| crystal | functional | remark | thermodynamic threshold (T = 0 K) [eV] |
|---|---|---|---|
| gas-phase electron-impact dissociative ionization TaO(NH2)2 + e⁻ → O⁺ + Ta(NH2)2 + 2e⁻ | ωB97M-V//ωB97X-D3(BJ) | not checked against measurements | 21.88 |
| gas-phase dissociative electron attachment e⁻ + HfCl2(OiPr) → HfCl(OiPr)⁻ + Cl | ωB97M-V//ωB97X-D3(BJ) | not checked against measurements | 4.36 |
| the gas-phase dissociative electron attachment e⁻ + LaCl3(PH3) → LaCl2(PH3) + Cl⁻ | r2SCAN-D4//ωB97X-D3(BJ) | not checked against measurements | 1.77 |
| the gas-phase dissociative electron attachment e⁻ + GaHI2 → GaI2⁻ + H | r2SCAN-D4//ωB97X-D3(BJ) | not checked against measurements | -0.10 |